Calculated properties

crystal; case; theory; remark; result
supported cluster of 4 zinc atoms on bare β-Si3N4(0001); best structure from the search, no reaction with the substrate; rev-vdW-DF2; "the same calculation in r2SCAN+rVV10 missed its lab check; the surface is metastable, as it has a lower form"; "energy per atom relative to the bulk metal -0.43 eV; binding energy per atom against free atoms (positive if bound) 1.54 eV; energy to split into adsorbed clusters of 2 and 2 atoms 1.37 eV"
Mg_3 cluster on the clean m-HfO2(-111) surface; best structure from the search, no reaction with the substrate; PBEsol; the same calculation in r2SCAN+rVV10 missed its lab check; "energy per atom relative to the bulk metal 0.59 eV; binding energy per atom against free atoms (positive if bound) 1.12 eV"
a 6-atom Co cluster on bare monoclinic ZrO2(-111); lowest form found, unreacted with the surface; r2SCAN+rVV10; "this method missed its lab check; the reference is hcp Co, though this method puts fcc lower"; energy per atom relative to the bulk metal 1.59 eV